- monoclinic HfO2 (space group P21/c), interstitial B, charge +2, spin 1/2, about C1 symmetry, nucleus: O with 1 B at 1.48 Å and 3 Hf at 2.20 to 2.26 Å, 1.48 Å from the atom with the most spin: HSE06 (remark: this charge is never the stable one) PAW-sphere p spin population of the atom 0.022 electrons
- amorphous InGaZnO4 of low density (5.24 g/cm³), O atom (bonded to 2 In and 1 Zn; 3.57 Å from the defect) at an O vacancy (charge +2; the missing O was bonded to 1 In, 1 Ga and 1 Zn; nearest metals In at 2.3 Å, Zn at 2.4 Å, Ga at 2.8 Å, In at 3.1 Å and Ga at 3.4 Å): LAK on r2SCAN geometries (remark: such values missed their lab check; a learned potential made the glass; the sign means little, as η is near 1) ¹⁷O C_Q 4.21 MHz
- reaction cyclo[C(CH3)(NCH3)N(CH3)Si]* → SiN(C(CH3)(NCH3))(CH3)* on Ir(111): harmonic transition-state theory on RPBE//rev-vdW-DF2 log₁₀ of the forward rate constant k_f (s⁻¹) at 200 °C 7.4, log₁₀ of the forward rate constant k_f (s⁻¹) at 300 °C 8.3, log₁₀ of the forward rate constant k_f (s⁻¹) at 400 °C 8.9, 300 °C reverse rate constant, log10(k/s⁻¹) 2.6
- Al–ligand bond cleavage in Al(N(CH3)3)* to give Al* + N(CH3)3* on W(110): harmonic transition-state theory on RPBE//rev-vdW-DF2 (remark: the barrier may be too low, as DFT didn't follow the whole path) log₁₀ of the forward rate constant k_f (s⁻¹) at 200 °C 1.5, log₁₀ of the forward rate constant k_f (s⁻¹) at 300 °C 3.6, log₁₀ of the forward rate constant k_f (s⁻¹) at 400 °C 5.0, log10 of the reverse rate constant in s⁻¹ at 300 °C, per site at unit coverages 10.7
- gas-phase reaction Ba(OEt)2 → BaH(OEt) + MeCHO: CCSD(T)//PBE0-D3(BJ) (remark: not checked against measurements) reaction enthalpy at 298 K 229.4 kJ/mol
- activated complex of the gas-phase reaction in which SiHCl3 silylates WCl5 to yield W(SiCl3)Cl4 and HCl, reaction path with spin multiplicity 2: ωB97X-V unsigned imaginary frequency ν_i 862 cm-1, internuclear distance R(W–H) of the additional bond between the two reactant fragments 1.97 Å, MBO of the extra W–H bond between the two reactants 0.21, Hirshfeld group charge Q of the atoms originating from the first reactant 0.02 e, excess of spin-up over spin-down electrons on the first reactant's atoms 0.94
- Si (space group Fd-3m), ordered alloy with Al on 1 of 16 Si sites, neutral Si15Al cell of symmetry F-43m, in tension along [111], other stresses relaxed: PBEsol (remark: not checked against measurements; earlier instabilities weren't tested) theoretical tensile strength, taken at the first true-stress peak 19.1 GPa, critical engineering strain ε_c at peak tensile stress 20 %, Δσ_ideal/σ_ideal(pure host) -5.7 %
- the gas-phase dissociation Zr(allyl)Cl3⁺ → Zr(allyl)Cl2 + Cl⁺: ωB97M-V//ωB97X-D3(BJ) (remark: not checked against measurements) D(0 K) 8.93 eV
- WSi2 (space group I4/mmm), dissolved Pt, rich limits set by the pure elements or spontaneous vacancies, ignoring other compounds: r2SCAN (remark: this method missed its lab check; may not be converged with the cell's size; this route is in doubt) equilibrium E_a for W-vacancy-assisted diffusion from the ground-state site, W-rich 10.15 eV, Q (V_Si mechanism, equilibrium, W-rich, from the most stable site) 2.31 eV, Q (V_W mechanism, equilibrium, Si-rich, from the most stable site) 8.66 eV, equilibrium E_a for Si-vacancy-assisted diffusion from the ground-state site, Si-rich 3.62 eV
- hydroxylated w-ZnO(0001) with a bridging OH density of 5.6 nm⁻², band of the skeletal bend at Mo bonded to Cl and four O (mixed with the Zn-O stretch of O bonded to Mo and Zn; the higher in wavenumber of 2 such; one mode per cell) at the reacting site after the step O-H* + MoO2Cl2 → O-MoO2Cl* + HCl, 1.1 nm² per periodic cell: PBEsol (remark: such values missed their lab check in r2SCAN+rVV10; the slab has an unscreened polarization field; the product may have lower forms) harmonic frequency 412 cm-1
- β-Si3N4(0001) with 6.0 OH and 6.0 NH per nm², methoxo(methyl)bis(methylcyclopentadienyl)hafnium adsorbed, 1.50 nm² cell: r2SCAN+rVV10 (remark: not checked against measurements; the slab has a lower form) E_ads of the molecule (negative = bound) -1.11 eV
- SiMe2(NMe2)2 adsorbed on a free monolayer of MoS2, with one top S in 16 missing, molecularly adsorbed at 0.72 per nm²: RPBE-D3//r2SCAN+rVV10 (remark: not checked against measurements) binding energy to the surface (negative if bound) -0.70 eV
- two-atom system of uncharged He and Cs in free space, state: lowest found, energy reference: free atoms: scalar-relativistic r2SCAN (remark: not checked against measurements) interaction potential at an internuclear distance of 0.1 Å 7345.6 eV, interaction potential at an internuclear distance of 0.125 Å 5093.4 eV, interaction potential at an internuclear distance of 0.15 Å 3736.2 eV, interaction potential at an internuclear distance of 0.2 Å 2231.2 eV, interaction potential at an internuclear distance of 0.25 Å 1428.7 eV, interaction potential at an internuclear distance of 0.3 Å 955.9 eV
- HfO2 with the monoclinic P21/c structure, Y acceptors on 6.25% of the cation sublattice, O-site vacancies (1.56%) providing charge compensation, zero stress, one Hf30Y2O63 special quasirandom structure (SQS): PBEsol (remark: not checked against measurements) ΔE vs. Pca2_1 -49.6 meV per formula unit
- vacancy-compensated ZrO2:Y (space group Pca21, 12.5 at.% Y on a cation basis, 3.12% of O sites empty, dopants filling neighboring cation planes ⊥ c in turn), unstrained Zr28Y4O62 supercell: r2SCAN+rVV10 (remark: the polar phase is strongly distorted) ε_∞ (mean) 4.88
- pyridine adsorbed on amorphous SiO2 with 4.1 OH per nm², molecularly adsorbed at 0.69 per nm²: r2SCAN+rVV10 (remark: one small patch, and a learned potential made the glass; the surface is metastable, as it has a lower form) net charge of the adsorbed species by Bader partitioning 0.10 e, adsorption-induced vacuum level shift -0.08 eV